Computed values

Q: What does DFT (PBEsol) give for InPt2Te3 (space group P-3m1)?
A: The density is 10.43 g/cm³, the mean distance to the nearest neighbour is 2.778 Å, the lattice constant a is 4.038 Å, the lattice constant c is 10.01 Å and the mean distance from the Pt site to its 6 nearest neighbours is 2.752 Å.

Q: What does r2SCAN+D3(BJ) give for AuS$_2$Sb (space group Cm, no. 8)?
A: The density is 6.846 g/cm³, the mean distance to the nearest neighbour is 2.432 Å, the lattice constant b is 4.038 Å, the lattice constant c is 3.939 Å, the β of the conventional cell is 107.4 ° and the mean distance from the Sb site to its 4 nearest neighbours is 2.545 Å.

Q: What does DFT (r2SCAN) give for SnAu2InSb2 (space group P-4m2)?
A: The density is 9.372 g/cm³, the mean distance to the nearest neighbour is 2.921 Å, the lattice constant a is 4.770 Å, the lattice constant c is 6.783 Å and the mean distance from the Sn site to its 4 nearest neighbours is 2.943 Å.

Task: estimate the DFT (r2SCAN) result for CrN$_2$RuTa$_2$ (space group P4mm, no. 99).
Answer: density 13.12 g/cm³, mean distance to the nearest neighbour 2.101 Å, mean distance from Cr to its nearest neighbour 2.039 Å and mean distance from Ru to its nearest neighbour 2.103 Å

Task: estimate the DFT (r2SCAN) result for Na$_2$PRb (space group Fm$\bar{3}$m, no. 225).
Answer: density 2.745 g/cm³, mean distance to the nearest neighbour 3.172 Å, lattice constant a 7.325 Å and mean distance from the Na site to its 8 nearest neighbours 3.172 Å

Task: estimate the DFT (r2SCAN) result for PtV (space group Pm$\bar{3}$m, no. 221).
Answer: density 13.54 g/cm³, mean distance to the nearest neighbour 2.696 Å, lattice constant a 3.113 Å and mean distance from the Pt site to its 8 nearest neighbours 2.696 Å

Task: estimate the DFT (r2SCAN) result for MgTe$_4$V$_2$ (space group C2/m, no. 12).
Answer: density 5.825 g/cm³, mean distance to the nearest neighbour 2.761 Å, lattice constant a 14.83 Å, lattice constant b 4.002 Å, lattice constant c 6.759 Å and β of the conventional cell 115.2 °

Q: What does DFT (r2SCAN) give for Au$_4$LiNi (space group P4/mmm, no. 123)?
A: The density is 15.19 g/cm³, the mean distance to the nearest neighbour is 2.696 Å, the lattice constant a is 2.815 Å, the lattice constant c is 11.78 Å and the mean distance from the Li site to its 12 nearest neighbours is 2.768 Å.

Task: estimate the DFT (r2SCAN) result for ZrHf3CN3 (space group Amm2).
Answer: density 11.83 g/cm³, mean distance to the nearest neighbour 2.265 Å, lattice constant a 3.233 Å, lattice constant b 9.138 Å, lattice constant c 6.470 Å and mean distance from the Hf site to its 6 nearest neighbours 2.279 Å

Task: estimate the hybrid DFT (HSE06) result for CsRbSe (space group P4/nmm, no. 129).
Answer: density 3.792 g/cm³, mean distance to the nearest neighbour 3.451 Å, lattice constant a 5.425 Å, lattice constant c 8.849 Å and mean distance from the Rb site to its 4 nearest neighbours 3.418 Å

Q: What does DFT (PBEsol) give for SrMnIrAs2 (space group F222)?
A: The density is 8.398 g/cm³, the mean distance to the nearest neighbour is 2.595 Å, the lattice constant a is 5.585 Å, the lattice constant b is 5.592 Å, the lattice constant c is 12.27 Å and the mean distance from the Ir site to its 4 nearest neighbours is 2.433 Å.

Task: estimate the DFT (r2SCAN) result for MgHgS2 (space group I-42d).
Answer: density 4.951 g/cm³, mean distance to the nearest neighbour 2.477 Å, lattice constant a 5.772 Å, lattice constant c 11.64 Å and mean distance from the Mg site to its 4 nearest neighbours 2.447 Å

Task: estimate the hybrid DFT (HSE06) result for MgNOSc (space group Pmma, no. 51).
Answer: density 3.339 g/cm³, mean distance to the nearest neighbour 2.057 Å, lattice constant a 4.388 Å, lattice constant b 3.721 Å, lattice constant c 6.048 Å and mean distance from the Sc site to its 4 nearest neighbours 2.122 Å

Task: estimate the DFT (r2SCAN) result for CsZn4Bi3 (space group P4/mmm).
Answer: density 7.091 g/cm³, mean distance to the nearest neighbour 2.939 Å, lattice constant a 4.559 Å, lattice constant c 11.51 Å and mean distance from the Zn site to its 9 nearest neighbours 3.084 Å

Q: What does DFT (r2SCAN) give for Hg$_2$SSe (space group R3m, no. 160)?
A: The density is 7.660 g/cm³, the mean distance to the nearest neighbour is 2.592 Å, the lattice constant a is 4.279 Å, the lattice constant c is 21.01 Å and the mean distance from the Hg site to its 4 nearest neighbours is 2.623 Å.

In the lab, IO3Tl (R3m) shows a density of 6.8 g/cm³ (trigonal) and a = 6.346, c = 7.923 Å (trigonal).
Task: estimate the hybrid DFT (HSE06) result for IO$_3$Tl (space group R3m, no. 160).
Answer: density 6.576 g/cm³, lattice constant a 6.365 Å, lattice constant c 8.190 Å and mean distance from the Tl site to its 12 nearest neighbours 3.300 Å